Simulation summary

r²SCAN predicts that intermetallic TiMo₂V (space group F-43m) has a theoretical density of 7.997 g cm⁻³, a mean nearest-neighbour distance of 2.696 Å, an a of 6.227 Å and an average of the 8 shortest interatomic distances from the Mo site of 2.696 Å. r²SCAN predicts that Mg3ZrAu4 (space group Im-3m) has a theoretical density of 10.79 g cm⁻³, a mean nearest-neighbour distance of 2.876 Å, an a of 6.642 Å and an average of the 8 shortest interatomic distances from the Au site of 2.876 Å.